Simulation summary

Task: estimate the r2SCAN+rVV10 with HSE06 band edges result for a Cd antisite on the Hg site (Cd$_\text{Hg}$) in orthorhombic CdHg$_3$S$_4$ (space group Pmn2$_1$) (2a site at x = 0, y = 0.17, z = 0, growth conditions giving the lowest defect formation energy).
Answer: defect formation energy at mid-gap -0.09 eV

Task: estimate the r2SCAN+rVV10 with HSE06 band edges result for an Ag monovacancy (V$_\text{Ag}$) in tetragonal InMg$_2$AgTe$_4$ (space group I$\bar{4}$2m) (remark: further charges may be stable).
Answer: emission bandwidth at 300 K for electron capture by a center of charge 0 0.30 eV

Q: What does r2SCAN+rVV10 with HSE06 band edges give for Si substituting for Al (Si$_\text{Al}$) in chalcopyrite copper aluminum telluride?
A: The number of unpaired electrons (q = +1) is 0.00, the number of unpaired electrons (q = 0) is 1 and the number of unpaired electrons (q = -1) is 0.00.

Q: What does r²SCAN give for the (11$\bar{2}$1) facet of hexagonal RuScSi (2 Si termination above 2 Sc and, on the other side, RuSi termination above Sc)?
A: The average surface energy of the two slab faces is 2.06 J m⁻² and the average tensile surface stress (τ$_{11}$ + τ$_{22}$)/2 is 1.7 N/m.

Q: What does r2SCAN with HSE06 band edges give for a H interstitial (H_i) in Ti2Ir2BiAs (space group Pm) (under the most favorable growth conditions for the defect)?
A: The ΔE$_f$(q = +1) with the Fermi energy at the VBM is 0.79 eV, the ΔE$_f$(q = -1) with the Fermi energy at the VBM is 2.81 eV, the ΔE$_f$(q = -2) with the Fermi energy at the VBM is 4.19 eV and the ΔE$_f$(q = -3) with the Fermi energy at the VBM is 6.12 eV.

Q: What does r2SCAN+rVV10 with HSE06 band edges give for Mn substituting for Zn (Mn$_\text{Zn}$) in tetragonal zinc dibromide (space group I4$_1$/acd) (remark: further charges may be stable)?
A: The emission bandwidth at 300 K for electron capture by a center of charge +1 is 0.36 eV.

Q: What does r²SCAN give for the (001) facet of tetragonal Al$_8$PdY$_2$ (space group P4/mmm) (2 Al termination above Pd and, on the other side, Al termination above Y)?
A: The average surface energy of the two slab faces is 1.28 J m⁻² and the average tensile surface stress (τ$_{11}$ + τ$_{22}$)/2 is 1.9 N/m.

Q: What does r2SCAN+rVV10 with HSE06 band edges give for Nb on Zr's site in ZrMo2O8 (space group C2/m)?
A: The ZPL for capture of a valence-band hole (initial charge state 0) is 3.35 eV, the lattice relaxation energy for hole capture by the 0 charge state is 0.81 eV, the average phonon energy for hole capture in charge state 0 is 86 meV, the classical energy barrier for hole capture by multiphonon emission at charge 0 is 1.99 eV, the PL peak position for radiative hole capture by the 0 charge state is 2.54 eV and the PL FWHM (300 K, hole capture, initial charge 0) is 0.64 eV.

Task: estimate the r2SCAN+rVV10 result for the (103) facet of orthorhombic SnCa$_2$Se$_3$ (space group Immm) (SnCa2Se3 termination above SnCa2Se3).
Answer: tensile surface stress τ averaged over in-plane directions 0.6 N/m

Q: What does r2SCAN+rVV10 with HSE06 band edges give for a S dopant on a N site (SN) in C9H7AgN2 (space group P2_1) (Wyckoff position 2a (0.02, 0.51, 0.29))?
A: The number of unpaired electrons (q = +1) is 0.00, the number of unpaired electrons (q = 0) is 1 and the number of unpaired electrons (q = -1) is 0.00.

Q: What does r2SCAN with HSE06 band edges give for Ho substituting for Ca (Ho$_\text{Ca}$) in rhombohedral Sr$_6$CaHfB$_6$O$_{18}$ (space group R$\bar{3}$) (optimal growth conditions for forming the defect)?
A: The ΔE$_f$(q = +1) with the Fermi energy at the VBM is -3.84 eV, the ΔE$_f$(q = 0) with the Fermi energy at the VBM is 1.30 eV and the ΔE$_f$(q = -1) with the Fermi energy at the VBM is 7.65 eV.

Task: estimate the r2SCAN with HSE06 band edges result for the O self-interstitial (O$_\text{i}$) in orthorhombic perovskite lanthanum indate.
Answer: no-phonon line energy for electron trapping by the defect in charge state -1 2.30 eV, lattice reorganization energy λ (e⁻ capture, initial q = -1) 1.80 eV, average phonon energy for electron capture in charge state -1 52 meV, Huang–Rhys factor (lower bound) for electron capture in the -1 charge state 34.5 and classical energy barrier to non-radiative electron capture by the defect in charge state -1 0.03 eV

Task: estimate the r²SCAN result for the (02$\bar{2}$1) facet of aluminium phosphate-31 (half a layer of O termination above O, half a layer of O and O).
Answer: calculated E$_{gap}$ at the surface 4.01 eV

Q: What does r2SCAN+rVV10 give for rhombohedral CuIrBa$_2$ (space group R3m)?
A: The monolayer thickness between outermost atomic centers is 3.96 Å, the relaxation strain of the exfoliated layer is 0.6 %, the repeat distance per layer in the bulk is 8.35 Å and the nearest atom-pair distance across the interlayer gap is 4.98 Å.

Task: estimate the r²SCAN result for the (101) facet of orthorhombic Au$_5$Rb$_7$O$_2$ (space group Immm) (Au termination above 2 Rb, from the bulk band edges).
Answer: CBM depth below vacuum 2.41 eV

Q: What does r²SCAN give for the (0001) surface of hexagonal FeGe (space group P6/mmm) (ending in half a plane of Ge over Fe3Ge)?
A: The WF is 5.05 eV.

Q: What does HSE06 give for C substituting for O adjacent to Mo substituting for In (C$_\text{O}$–Mo$_\text{In}$) in bixbyite indium(III) oxide (remark: a level of C_O–Mo_In may be missing)?
A: The total spin moment for q = +3 is 0 μ_B and the total spin moment for q = +1 is 0 μ_B.

Task: estimate the r²SCAN result for the (001) facet of orthorhombic calcium ruthenium trioxide (space group Pnma) (2 O termination above O).
Answer: change in distance of the outermost O atoms from the slab midplane on relaxation -0.16 Å

Q: What does r²SCAN give for the (100) surface of Ca3MgPd3 (space group Cmcm) (ending in Ca3MgPd3 over Ca3MgPd3)?
A: The change in distance of the outermost Mg atoms from the slab midplane on relaxation is 0.03 Å and the change in distance of the outermost Pd atoms from the slab midplane on relaxation is -0.16 Å.

Task: estimate the r2SCAN with HSE06 band edges result for an O vacancy (VO) in Rb2MoO2F4 (space group Ama2) (under the most favorable growth conditions for the defect) (remark: further charges may be stable).
Answer: defect formation energy at mid-gap 0.07 eV

Q: What does r2SCAN+rVV10 give for a random alloy of Pt0.857W0.143Se2 (space group P-3m1)?
A: The ΔE$_{mix}$ is 28.1 meV per atom, the Ω (regular solution model) is 0.689 eV per shared site, the density ρ is 8.94 g/cm³ and the excess volume relative to Vegard's law is 2.6 %.

Q: What does r²SCAN give for the (010) facet of orthorhombic AuMg$_2$Sr (space group Cmcm) (Sr termination above 2 Mg)?
A: The WF is 2.48 eV.

Task: estimate the r²SCAN result for a neutral Sn monovacancy (V$_\text{Sn}$) in Heusler SnHfNi$_2$ (in the tin-rich limit) (remark: ends as Ni on Sn's site beside a vacancy of Ni).
Answer: ΔE$_f$ 1.41 eV

Q: What does r2SCAN with HSE06 band edges give for a H interstitial defect (H$_\text{i}$) in monoclinic Cu$_{10}$Te$_4$S$_{13}$ (space group Cm) (optimal growth conditions for forming the defect)?
A: The ΔE$_f$(q = +1) with the Fermi energy at the VBM is 0.39 eV, the ΔE$_f$(q = 0) with the Fermi energy at the VBM is 1.25 eV and the ΔE$_f$(q = -1) with the Fermi energy at the VBM is 2.28 eV.

Task: estimate the r2SCAN with HSE06 band edges result for Br vacancy in Li2MgBr4 (space group Cmmm) (site 4g at 0.26 0 0).
Answer: ZPL for capture of a valence-band hole (initial charge state 0) 4.48 eV, lattice relaxation energy for hole capture by the 0 charge state 1.53 eV, average phonon energy for hole capture in charge state 0 28 meV, lower bound on the electron–phonon coupling strength (Huang–Rhys S) for hole capture at defect charge 0 54.9, classical energy barrier for hole capture by multiphonon emission at charge 0 1.43 eV and PL peak position for radiative hole capture by the 0 charge state 2.95 eV

Task: estimate the r²SCAN result for Cl substituting for O adjacent to an O monovacancy (Cl$_\text{O}$–V$_\text{O}$) in α-aluminum oxide.
Answer: E$_b$ (Cl$_\text{O}^{+}$ + V$_\text{O}^{2+}$ ⇌ (Cl$_\text{O}$–V$_\text{O}$)$^{3+}$, isolated defects minus complex) -0.37 eV, E$_b$ (Cl$_\text{O}^{+}$ + V$_\text{O}^{+}$ ⇌ (Cl$_\text{O}$–V$_\text{O}$)$^{2+}$, isolated defects minus complex) -0.22 eV, E$_b$ (Cl$_\text{O}^{+}$ + V$_\text{O}^{0}$ ⇌ (Cl$_\text{O}$–V$_\text{O}$)$^{+}$, isolated defects minus complex) 0.29 eV and E$_b$ (Cl$_\text{O}^{+}$ + V$_\text{O}^{-}$ ⇌ (Cl$_\text{O}$–V$_\text{O}$)$^{0}$, isolated defects minus complex) 1.57 eV

Task: estimate the r²SCAN result for the (100) surface of Zr6Rh7Al16 (space group Fm-3m) (ending in 4 Al over Zr).
Answer: WF 4.26 eV

Task: estimate the r2SCAN+rVV10 with HSE06 band edges result for the O self-interstitial (O$_\text{i}$) in monoclinic iodosyl sulfate (space group C2/c) (remark: further charges may be stable).
Answer: number of unpaired electrons (q = +1) 1, number of unpaired electrons (q = 0) 0.00 and number of unpaired electrons (q = -2) 0.00

Task: estimate the r²SCAN result for the (001) surface of HfCuSi (space group Pnma) (ending in Cu over Si).
Answer: E$_{surf}$ 2.07 J m⁻²

Q: What does r²SCAN give for the (210) facet of cubic hafnium oxysulfide (space group P2$_1$3) (O termination above OS)?
A: The offset of occupied surface levels above the VB edge is 0.43 eV and the tensile surface stress τ averaged over in-plane directions is 1.8 N/m.

Task: estimate the r2SCAN with HSE06 band edges result for K substituting for Ba (K$_\text{Ba}$) in monoclinic ScBaRbSi$_3$O$_9$ (space group P2$_1$/c) (remark: further charges may be stable).
Answer: emission bandwidth at 300 K for electron capture by a center of charge 0 0.79 eV

Task: estimate the r2SCAN with HSE06 band edges result for Si on Al's site in GaAlN2 (space group I-42d).
Answer: (+/0) donor level above the valence band 4.18 eV and (+/0) donor level below the conduction band 0.05 eV